compound & case & functional & remark & adsorption energy (negative if bound) [eV] \\
\hline
SiF$_4$/NiSi(010) adsorption system, bare substrate, Pnma axes with b < a and b < c & coverage 0.89 per nm², intact & vdW-DF2 & not checked against measurements; the thin slab distorts; the surface is metastable, as it has a lower form; at best metastable, as a reacted form is lower in r2SCAN+rVV10 & -0.21 \\